| Compound | Case | Method | Remark | Segregation energy at the most stable site, relative to a substitutional site in bulk RhAl (negative = favorable segregation) [eV] |
|---|---|---|---|---|
| Σ3 (112)[1-10] symmetric tilt CSL boundary in CsCl-type RhAl with Al substituted by Si | one solute atom per 0.87 nm² | RPBE | not checked against measurements | -0.34 |
| S-for-Al substitution at the coincidence-site-lattice interface of RhAl(110) with O-terminated α-quartz SiO<sub>2</sub>(0001) | one solute atom per 1.25 nm², matched at 10:6 surface cells, rotated by 0°, SiO2 strained by 0.9% and -1.1% | DFT (PBEsol) | not checked against measurements; an idealized interface, with no sites tried inside the SiO2; the partner has distorted; a lower structure may exist; the solute relaxes over 1 Å off that site | -1.80 |